DFT results

r2SCAN meta-GGA gives monoclinic La-Co-Al compound LaCoAl (C2/m, No. 12) a volume of 20.1 A^3/atom.
r2SCAN meta-GGA predicts that K3TlAc2O6 (C2/m) has a volume of 18.7 A^3/atom.
r2SCAN meta-GGA gives tetragonal Hf-Rh-Ir-Sn compound HfRhIrSn (I-4m2, No. 119) a volume of 16.8 A^3/atom.
r²SCAN+rVV10 gives monoclinic sodium uranium selenide Na2USe3 (C2/m, No. 12) a volume of 25.7 A^3/atom.